With DFT-r2SCAN, we obtain for O on As's site next to interstitial H in zinc-blende GaAs [F-43m] (charge 0) (remark: such values missed their lab check; one k-point can split like atoms by about 0.3 eV) an initial-state As 3d core-level shift (CLS) in binding energy vs. pristine bulk, mean over 4 atoms 3.8 Å from the defect centre of 0.08 eV, an initial-state As 3d core-level shift (CLS) in binding energy vs. pristine bulk, mean over 3 atoms 4.0 Å from the defect centre of -0.15 eV and an initial-state As 3d core-level shift (CLS) in binding energy vs. pristine bulk, mean over 3 atoms 4.1 Å from the defect centre of -0.03 eV.